With r2SCAN+rVV10, we obtain for Ba2AuS [No. 59] an electric field gradient Vzz at Au of 11.1 ×10²¹ V/m², an Au quadrupolar asymmetry parameter ηQ of 0.51, an abs(CQ) for Au of 147 MHz and an Au NQR frequency ν_NQR (highest line) of 76.7 MHz.